{"compound": "CoI2 (cobaltous iodide)", "system": "2D slab, in the FeI2 lattice", "method": "DFT (PBEsol)", "theoretical E_gap [eV]": 0.00}
{"compound": "Al4ZnMgO8", "space_group": "#216", "system": "pressurized to 20 GPa", "method": "HSE06@PBE", "theoretical E_gap [eV]": 6.99}
{"compound": "Au3Y3Sb4", "space_group": "#220", "system": "(001) in-plane biaxial strain of +2.4%, no out-of-plane cell relaxation", "method": "HSE06@PBE", "theoretical E_gap [eV]": 0.94}
{"compound": "GeBiSbTe4", "space_group": "#160", "system": "-1% (0001) biaxial strain", "lab value": "unstrained GeBiSbTe4 (trigonal, R-3m): band gap = 0.2 eV", "method": "DFT-LDA", "theoretical E_gap [eV]": 0.00}